{"compound": "Ga2AlB2P5", "space_group": "R3m", "system": "R3m order with 43% unlike pairs", "method": "DFT-PBEsol", "volume per atom [A^3/atom]": 16.6}
{"compound": "BaCo6As2", "space_group": "P4/mmm", "method": "PBEsol+DMFT", "largest paramagnetic-state d-shell local moment at long times [Bohr magnetons]": 1.092, "maximum instantaneous local moment of a d shell [Bohr magnetons]": 1.661, "QP mass enhancement": 2.411}
{"compound": "CrNi6Sn", "space_group": "P4/mmm", "system": "-1% uniaxial strain along [001]", "method": "DFT-PBEsol", "magnetization M [μ_B/atom]": 0.23}
{"compound": "TiPt3TeSe7", "space_group": "Cm", "method": "PET-MAD-S 1.6 (machine-learned potential)", "remark": "doubtful: it includes the strain energy of another functional's geometry", "formation energy per atom [eV atom⁻¹]": -0.60}